Simulation summary

Ru2Hf2C3 (C2/m, no. 12) (+2.25% uniaxial strain along [001]) was studied in SevenNet-l3i5 (machine-learned potential), where its strain energy equals 2.642 meV/atom and its stress along the uniaxial loading direction (positive for tension) equals 2.895 GPa.

Within r²SCAN, HfTi2Zn2Al2 (C2/m) (+2.25% biaxial strain in the (001) plane, other dimensions held) is found to have a strain energy of 13.38 meV/atom and an avg. in-plane stress (+ = tension) of 5.599 GPa.

CdZnTe2 (R3m) (-3% biaxial strain in the (0001) plane, other dimensions held) was studied in PET-OMat-S (machine-learned potential), where its strain energy equals 17.37 meV/atom and its avg. in-plane stress (+ = tension) equals -3.019 GPa.

Al3NbMo4 (P4/mmm) (-1.5% biaxial strain in the (100) plane, other dimensions held) was studied in PET-OMat-S (machine-learned potential), where its strain energy equals 9.928 meV/atom and its avg. in-plane stress (+ = tension) equals -6.877 GPa.

MgGeO3 (R3, no. 146) (-3.6% biaxial strain in the (0001) plane, other dimensions held) was studied in r²SCAN, where its strain energy equals 44.69 meV/atom and its avg. in-plane stress (+ = tension) equals -21.93 GPa.

Within HSE06, hexagonal-diamond Ge (P6_3/mmc, no. 194) (+3% biaxial strain in the (11-20) plane) is found to have a strain energy of 22.66 meV/atom and an avg. in-plane stress (+ = tension) of 4.650 GPa.

Within MEAM (force field), PdCu8 (I4/mmm, no. 139) (+1.2% uniaxial strain along [001]) is found to have a strain energy of 0.405 meV/atom and a stress along the uniaxial loading direction (positive for tension) of 0.926 GPa.

Within mBEEF, TiNbN2 (P4/mmm, no. 123) (+1.6% biaxial strain in the (001) plane, other dimensions held) (remark: doubtful) is found to have a strain energy of 10.82 meV/atom.

Within PET-MAD-S 1.6 (machine-learned potential), Y3Pd2In3 (P-62m, no. 189) (-1.6% biaxial strain in the (0001) plane) is found to have a strain energy of 3.585 meV/atom and an avg. in-plane stress (+ = tension) of -1.464 GPa.

Within PET-OMAD-S (machine-learned potential), CdNb2O6 (C2/m, no. 12) (-2.4% biaxial strain in the (001) plane) is found to have a strain energy of 10.55 meV/atom and an avg. in-plane stress (+ = tension) of -5.270 GPa.

RuCu3Al8 (C222, no. 21) (+3.6% biaxial strain in the (010) plane, other dimensions held) was studied in r²SCAN (remark: doubtful), where its strain energy equals 27.21 meV/atom.

Fe5Pt4Ni (P4/mmm) (-0.75% uniaxial strain along [001]) was studied in PET-OMat-S (machine-learned potential), where its strain energy equals 0.414 meV/atom and its stress along the uniaxial loading direction (positive for tension) equals -1.413 GPa.